First-principles data

## TaVO5 (space group Pnma), F on O's site
the study of a defect in HSE06 (with r2SCAN+rVV10's lattice and size correction) results
dopant donor ionisation energy from the conduction-band edge calculated with HSE06: 0.52 eV
depth of the deepest CTL from the closest band edge (HSE06 hybrid functional): 0.52 eV

## MoCa3O6 (space group P21/c), Tc-on-Mo substitution
the study of a defect in HSE06 (with r2SCAN+rVV10's lattice and size correction) results
dopant donor ionisation energy from the conduction-band edge calculated with HSE06: 1.95 eV
HSE06 acceptor ionisation energy of the defect, measured from the top of the valence band: 2.47 eV
depth of the deepest CTL from the closest band edge (HSE06 hybrid functional): 1.95 eV